Calculated properties

DFT (LDA) run on Zn2Mo3O8 (P63mc), Mn substituting for Zn (6-fold site), 1 in 4 finished: total magnetic moment per cell = 5 Bohr magnetons, largest on-site spin moment = 4.683 Bohr magnetons
r2SCAN+rVV10 run on Mo₂S₆Sn (P3m1), Fe at the Mo position (Fe_Mo) (site 1 of 2), sublattice concentration 1/8 (remark: doubtful: the moment doesn't fit the electron count, so bands are partly filled on this k-mesh) finished: total magnetic moment per cell = 2.125 Bohr magnetons, largest on-site spin moment = 2.679 Bohr magnetons
TASK run on CsF₆HPt (C2), Sb at the Pt position (Sb_Pt), sublattice concentration 1/4 finished: total magnetic moment per cell = 1 Bohr magnetons, largest on-site spin moment = 0.358 Bohr magnetons
vdW-DF2 run on chalcopyrite GeMgP₂, Ag at the Mg position (Ag_Mg), with 6.25% silver (remark: doubtful: the moment doesn't fit the electron count, so bands are partly filled on this k-mesh) finished: total magnetic moment per cell = 0.745 Bohr magnetons, largest on-site spin moment = 0.094 Bohr magnetons